ZnCrAlS4 (Imma), neutral Cr-on-Al antisite, 28-atom cell, from the pure elements
functional: DFT (r2SCAN)
defect formation energy: 0.46 eV

L12 Fe3Pt, ruthenium dopant on a platinum site, 1 in 8
functional: WC
density of states within about 0.4 eV of the Fermi level: 1.294 states/eV per atom
spin polarisation near the Fermi level: -35.27 %
largest spin moment on one atom: 2.626 μB

SrAl2Ge2O8 (#147), gallium dopant on a germanium site, 25% Ga
functional: DFT (PBEsol)
net spin moment of the cell: 1 μB
largest spin moment on one atom: 0.331 μB

WGe2 (tungsten digermanide) (#139)
functional: HSEsol
density of states within about 0.2 eV of the Fermi level: 0.119 states/eV per atom

SnGeSSe3 (#11)
functional: MACE-MPA-0+D3(BJ) (machine-learned potential)
shear modulus (Hill average): 18.38 GPa
Young's modulus (Hill average): 46.34 GPa
Poisson's ratio (Hill average): 0.261

RbK2Cl3 (#71)
functional: DFT (PBEsol)
static permittivity: 5.4

SrBi2ZrO6 (#146)
functional: HISS
calculated widest gap near the Fermi level: 4.909 eV
calculated gap between filled and empty levels: 4.909 eV

ZrNiGe (#62)
functional: MS-PBEl
density of states within about 0.4 eV of the Fermi level: 0.455 states/eV per atom

V2Co2Au (#127), neutral gold-site vacancy, 30-atom cell, from the pure elements
functional: MACE-MPA-0 (machine-learned potential)
defect formation energy: 1.98 eV

CaMgAgGa (#216), (110) surface, 7.3 Å film
functional: DFT (PBEsol)
density of states within about 0.2 eV of the Fermi level: 0.561 states/eV per atom

geikielite (magnesium titanate) (#148), bismuth dopant on a titanium site, 1 in 8
functional: DD-RSH-CAM
calculated gap between filled and empty levels: 2.368 eV
net spin moment of the cell: 1 μB
largest spin moment on one atom: 0.208 μB

Rb2CoI4 (#11), neutral iodine interstitial, 28-atom cell
functional: GW (G0W0 from r2SCAN)
calculated widest gap near the Fermi level: 1.775 eV
calculated gap between filled and empty levels: 1.775 eV

In3GaAl4As8 (#8), neutral gallium antisite on the arsenic site (site 2 of 8), 32-atom cell
functional: hybrid DFT (HSE06)
calculated widest gap near the Fermi level: 0.204 eV
calculated gap between filled and empty levels: 0.000 eV

Y8GeP3Se4 (#166), chlorine dopant on a phosphorus site, 1 in 6
functional: hybrid DFT (HSE06)
density of states within about 0.4 eV of the Fermi level: 0.287 states/eV per atom

Ti2Ta2Co (#139), neutral titanium antisite on the tantalum site, 25-atom cell
functional: PBEsol+DMFT
largest lasting moment of a d shell in the paramagnet: 0.275 μB
largest instantaneous moment of a d shell: 1.640 μB

Fe5Sb4 (#87), (110) surface, 19.6 Å film
functional: DFT (PBEsol)
work function: 4.51 eV

CaV3Sb4 (#69), germanium dopant on an antimony site (6-fold site), 1 in 16
functional: DFT (LDA)
remark: doubtful: it includes the strain energy of another functional's geometry
substitution energy: -0.55 eV

Ag4Al3 (#160), (11-20) surface, 7.3 Å film
functional: DFT (LDA)
remark: doubtful
density of states within about 0.2 eV of the Fermi level: 0.391 states/eV per atom

Ba2MgPd4In3 (#21), rubidium dopant on a barium site, 1 in 6
functional: DFT (r2SCAN)
lattice constant a: 6.755 Å
lattice constant b: 6.757 Å
lattice constant c: 10.76 Å
mean distance from the doped site to its 18 nearest neighbours: 3.671 Å
change in volume per atom: -0.026 %

CdHg3STe3 (#38)
functional: DFT (r2SCAN)
lattice constant a: 4.524 Å
lattice constant b: 9.072 Å
lattice constant c: 12.82 Å

Ir2S3 (iridium(III) sulfide) (#60), lead dopant on an iridium site, 1 in 16
functional: DFT (r2SCAN)
lattice constant a: 8.591 Å
lattice constant b: 6.077 Å
lattice constant c: 6.236 Å
mean distance from the doped site to its 6 nearest neighbours: 2.641 Å
change in volume per atom: 3.019 %

Hf3ZrS5Te3 (#6), neutral hafnium-site vacancy (4-fold site), 24-atom cell
functional: BEEF-vdW
calculated gap between filled and empty levels: 0.042 eV

Mg2TeO5 (#15)
functional: DFT (PBEsol)
bulk modulus: 131 GPa

Mg2Zn2S3Te (Cm), (010) surface, 10.0 Å film
functional: HSE12
ionization potential: 6.55 eV